At the r²SCAN ΔSCF on r²SCAN+rVV10 geometries level, a surface Si atom (bonded to F and 3 Si, and to O of the adsorbate; 1.4 Å below the adsorbate-free surface's top heavy atom) beside reacted RuO4 (split into O2Ru (on Si) and 2 × O (on Si)) on F-terminated Si(100)-(2×1) (one F per dimer atom) (coverage 0.85 per nm²) (remark: its lab check passed, but had no case like this; other products may be lower) shows a Si 2p3/2 core ionization energy (relative to the vacuum level of the surface with no adsorbate, calibrated using one experimental peak) of 106.92 eV, a binding energy offset of the silicon 2p3/2 photoemission peak from the substrate's own peak of 1.38 eV, a ΔBE_initial(Si 2p3/2) vs. substrate peak of 0.94 eV and a final-state contribution to the Si 2p3/2 core-level shift relative to the substrate peak of 0.44 eV.
According to HSE06 ΔSCF on r²SCAN+rVV10 geometries, a surface Si atom (bonded to H, Si and Ge, and to Cl of the adsorbate; 0.1 Å below the adsorbate-free surface's top heavy atom) beside reacted GaCl3 (inserted into a surface Ge-Si bond) on Si0.5Ge0.5(100)-(2×1):H with one H per dimer atom (coverage 0.82 per nm²) (remark: its lab check passed, but had no case like this; one random arrangement of the alloy; other products may be lower) has a Si 2p3/2 core ionization energy (relative to the vacuum level of the surface with no adsorbate, calibrated using one experimental peak) of 105.28 eV and a binding energy offset of the silicon 2p3/2 photoemission peak from the substrate's own peak of 1.27 eV.
According to HSE06 ΔSCF on r²SCAN+rVV10 geometries, a Si atom (bonded to 3 Cl and Si) of intact adsorbed Si2Cl6 on β-Si3N4(0001) with 6.0 OH and 6.0 NH per nm² (coverage 0.67 per nm²) (remark: its lab check passed, but had no case like this; the surface is metastable, as it has a lower form; partly dissociated, with a bond stretched by over 18%; a bond of the surface opens) has a Si 2p3/2 core ionization energy (relative to the vacuum level of the surface with no adsorbate, calibrated using one experimental peak) of 108.20 eV and a binding energy offset of the silicon 2p3/2 photoemission peak from the substrate's own peak of 1.06 eV.